| Compound | Symmetry | System | Theory | Remark | Result |
|---|---|---|---|---|---|
| LiCa4LaMg2S8 | C2/m | - | r2SCAN meta-GGA | - | cell volume per atom 22 A^3/atom |
| columbite-type magnesium metavanadate | - | (010) surface plane, slab: large | the study of adsorption in HSE06+D4 (starting from r²SCAN's structures) | - | E_ads of OH (HSE06+D4) 1.87 eV |
| Mn-Pd-Cd compound MnPd5Cd4 | P4/mmm | - | r2SCAN meta-GGA | - | largest site-resolved magnetic moment 4.17 μB; saturation magnetic polarisation Js 0.00 T; absolute value of the spin polarization at EF 0.00 %; ferromagnetic stabilization energy relative to the lowest competing magnetic order -82 meV per magnetic atom |
| NiAs-type titanium monoantimonide | - | - | the RPA on formation and cohesion (on r²SCAN's orbitals) | - | cohesive energy in the random-phase approximation 4.22 eV atom⁻¹ |
| magnesium gallium aluminum telluride MgGaAlTe4 | I-4 | - | r2SCAN meta-GGA | - | cell volume per atom 33 A^3/atom |
| magnesium niobium oxide Mg3Nb2O8 | C2/m | (010) surface plane | r2SCAN meta-GGA | - | adsorption energy (E_ads) of H2O -1.27 eV |
| Hf2CuGe2PS | P4/nmm | - | r2SCAN meta-GGA | - | enthalpy of formation -0.9 eV atom⁻¹ |
| tantalum(V) oxide | I41/amd | (114) surface plane | r2SCAN meta-GGA | perhaps lowered by a distortion | surface energy per unit area 1.0 J m⁻² |
| scandium nickel arsenide ScNiAs | F-43m | - | r2SCAN meta-GGA | - | K0 127 GPa |
| Sr2TeF2 | I4/mmm | - | r2SCAN meta-GGA | - | enthalpy of formation -3.3 eV atom⁻¹ |
| Mg2Ni3Pt | R-3m | (10-11) surface | r2SCAN meta-GGA | - | surface energy per unit area 1.8 J m⁻² |
| barium magnesium selenide BaMgSe2 | Pnma | (101) surface plane, alternative termination | r2SCAN meta-GGA | - | surface energy per unit area 0.5 J m⁻² |
| copper zinc indium sulfide CuZn10InS12 | P31m | - | r²SCANh | - | computed band gap 1.5 eV |
| K2Si2O5 | Pccn | - | HSE06 hybrid DFT | with a line 77% as strong at 573 cm⁻¹ | wavenumber of the strongest Raman band above 50 cm⁻¹ at the HSE06 level 1066 1/cm |
| Ag16MnAl7SiB7O32 | P1 | - | r2SCAN meta-GGA | - | enthalpy of formation -1.8 eV atom⁻¹ |
| niobium aluminum carbide Nb4AlC2 | Cmcm | - | r2SCAN meta-GGA | - | K0 215 GPa |